First-principles data

- CuP₂SbSe₆ (space group C2): r2SCAN+rVV10 average electron effective mass 0.60 mₑ
- Ga4Al4As7Sb (space group Pm), -3% uniaxial strain along [001], other dimensions held: PBE+D4 average electron effective mass 0.08 mₑ
- Li2Ca2AsSb (space group P4mm): DFT-PBE average electron effective mass 0.58 mₑ
- beta-Sn3N4 (space group P63/m): DFT-r2SCAN average electron effective mass 0.11 mₑ